[HSE06] Bi2Al4O9 (Pbam): calculated direct band gap = 4.19 eV, ρ = 6.21 g/cm^3, formation energy with respect to competing phases = -27 meV per atom [measured: density = 6220 kg/m³]
[r2SCANh] BaSr4O5 (C2/m): calculated direct band gap = 4.24 eV, calculated band-gap energy (incl. SOC) = 4.16 eV, ρ = 5.27 g/cm^3, formation energy with respect to competing phases = 17 meV per atom
[HSE06] cubic double perovskite Pb2ScTaO6: calculated direct band gap = 3.65 eV, ρ = 9.13 g/cm^3, formation energy with respect to competing phases = 51 meV per atom
[HSE06] Tm6MnGe2S14 (P3) (remark: 4f levels left out): calculated direct band gap = 2.41 eV